At the r²SCAN level, CoNi2Pt8 (C2/m) shows a ⟨q_Bader⟩(Co) of 0.76 e, a ⟨q_Bader⟩(Ni) of 0.50 e and a ⟨q_Bader⟩(Pt) of -0.22 e.
At the r²SCAN level, iron boride (FeB4) (P6_3/mmc, #194) shows an imaginary part of the dielectric constant due to interband transitions at 3 eV of 8.7 and an imaginary part of the dielectric constant due to interband transitions at 5 eV of 9.4.
According to r²SCAN+U, magnesium niobium vanadium oxide (MgNb2V2O8) (C2, #5) has a hole effective mass along a direction 14° from [101] of 4.8 m_0 and a hole effective mass along [10−1] of 13 m_0.
According to r²SCAN, platinum indium germanide (Pt7InGe2) (I4/mmm, #139) has a colour parameter L* of 82, a CIE 1976 a* coordinate of 0.00, a b* of 2 and a chroma C* of 2.
At the r²SCAN+U level, lithium lead titanium fluoride (LiPbTiF6) (Cc, #9) shows a ΔHf of -3.20 eV atom⁻¹.
According to r²SCAN, Rb3Cd2SbO6 (C2/m) has an E above hull of 6 meV atom⁻¹, an E_coh of 3.54 eV atom⁻¹, a density of 6.15 g/cc and a formation energy E_f calculated with spin–orbit coupling (SOC) of -1.539 eV atom⁻¹.
According to r²SCAN+rVV10, potassium thallium lead bromide (K3Tl3PbBr8) (R-3m, #166) has an energy offset between the first and second valence bands of 0.06 eV.
At the r²SCAN+rVV10 level, rubidium scandium plutonium sulfide (Rb2ScPuS4) (P2/m, #10) shows an E above hull of 19 meV atom⁻¹, an E_coh of 4.70 eV atom⁻¹, a density of 4.66 g/cc and a formation energy E_f calculated with spin–orbit coupling (SOC) of -1.961 eV atom⁻¹.